PrRu3B2 [P6/mmm]; DFT-PBEsol; net magnetization 0.21 μ_B/atom
LaYIn2O6 [#156]; MACE-MPA-0 (machine-learned potential); C11 160.2 GPa; C12 175.2 GPa; C13 90.27 GPa; C33 150.4 GPa; C44 46.16 GPa
Ge2Sb2Se5 [#8]; DFT (r2SCAN); shortest Ge–X distance (X in the first shell) 2.532 angstrom; largest Ge–ligand distance in the first coordination shell 3.277 angstrom
SiGe [#187]; DFT (r2SCAN); C33 197.2 GPa; C44 52.51 GPa; isotropic Poisson ratio (VRH) 0.215; Vickers hardness HV from an empirical formula 9.176 GPa; longitudinal wave velocity of the polycrystalline aggregate 6.545 km s⁻¹; transverse sound velocity vt of the polycrystalline aggregate 3.945 km s⁻¹